First-principles data

compound	symmetry	case	theory	result	experiment
Y₂O₂(TeO₃)	No. 14	(100) face	r2SCAN	ionization energy 6.00 eV	-
Ba₂LaBiO₆	No. 12	-	HSE06	computed VBM–CBM gap 3.50 eV	optical gap 1.77 eV (monoclinic double perovskite, powder, diffuse reflectance)
(101) MgIrIn surface	No. 47	-	r2SCAN	E_surf 1.33 J m⁻²	-
(100) rock-salt NbN surface	-	-	r2SCAN	E_surf 1.22 J m⁻²	-
shandite-type Ni₃In₂Se₂	-	-	r2SCAN+rVV10	elongation of the equilibrium crystal shape 1; flatness of the Wulff polyhedron 1.35; Wulff area ratio A_{hkl}/A_total for the dominant form 36 %; ⟨γ⟩_Wulff 0.922 J m⁻²; formation energy at a particle size of 5 nm -0.247 eV/atom; Wulff shape sphericity Ψ 0.92	-
CuCrO₄	No. 63	-	r2SCAN+U	computed E_g^dir 1.77 eV	-
Pt₂Bi₃Sb	No. 4	-	r2SCAN+rVV10	magnetic moment 0.00 Bohr magnetons per atom	-
SrCu₂GeSe₄	No. 40	-	the study of doping limits (r2SCAN+rVV10, against HSE06's band edges)	CBM energy minus n-type Fermi-level pinning energy 0.84 eV; p-type doping limit above the VBM 0.01 eV	-
Fe₅Ni	No. 65	-	r2SCAN	elongation of the equilibrium crystal shape 1; flatness of the Wulff polyhedron 1.02; ⟨γ⟩_Wulff 2.502 J m⁻²; formation energy at a particle size of 5 nm 0.181 eV/atom; Wulff shape sphericity Ψ 0.96	-
ZnRuO₄	No. 13	-	r2SCAN	D_calc 6.01 g cm⁻³; energy above the lowest-energy combination of other phases 45 meV atom⁻¹; E_coh 4.31 eV/atom	-
Cu₃Ga	No. 221	-	r2SCAN	computed VBM–CBM gap 0.00 eV	-
TiO(SO4)	C2/c	(010) surface	r2SCAN+rVV10	ionization energy 8.34 eV	-
monoclinic KErW₂O₈	-	-	r2SCAN	formation energy from the elements -2.79 eV/atom	-
B2 RhGa	-	-	r2SCAN	bulk modulus B_0 211 GPa	-
ZnBeO₂	No. 122	-	r2SCAN+rVV10	D_calc 4.94 g cm⁻³; energy above the lowest-energy combination of other phases 38 meV atom⁻¹; E_coh 5.10 eV/atom	-
Ba2SrUO6	P21/c	-	HSE06	computed E_g^dir 4.20 eV; computed E_g^SOC 3.82 eV	-
Mg₃MoN₄	No. 31	-	HSE06 with spin-orbit coupling where it matters, at 300 K	conduction-band DOS effective mass from HSE06 4.95 mₑ	-
TlPrTe₂	No. 166	-	r2SCAN+rVV10	formation energy from the elements -1.25 eV/atom	-
CdNi₂O₄	No. 141	-	r2SCAN+U+rVV10	magnetic moment 0.29 Bohr magnetons per atom	-
Ba₄In₂Te₂Se₅	No. 62	-	r2SCAN+rVV10	cell volume per atom 38.7 Å3/atom	-
(001) Co₂Ir surface	No. 63	-	r2SCAN+rVV10	E_surf 2.51 J m⁻²	-
Ba₃GeO₅	No. 130	-	r2SCAN	electronic part of the relative permittivity at the r²SCAN level 3.65	-
Hf₃₂C₃₁	No. 221	no spin	r2SCAN	formation energy from the elements -1.09 eV/atom	-
(010) Zn₄TeSe₃ surface	No. 25	slab: large	the study of adsorption in HSE06+D4 (starting from r2SCAN+rVV10's structures)	adsorption energy E_ads of CO calculated using HSE06 with the D4 dispersion correction -0.54 eV	-